First-principles data

compound  symmetry  functional  volume [Å³ per atom]
Rh3Mg2Ge2  R-3m  PBEsol  15.6
In2Ba3Ge4  C2/m  PET-OMat-S (machine-learned potential)  30.2
Au6SrGe  R-3m  PBEsol  21.5
Pt2Ag2Ta  Cm  optB86b-vdW  16.2
Sn3Co2  P63/mmc  r2SCAN  18.3
HgZn2Cd3O6  C2/m  r2SCAN  12.3
NbTi4Ge3  I4/mcm  PBEsol  15.7
CdSiSbAs  I212121  mBEEF  26.9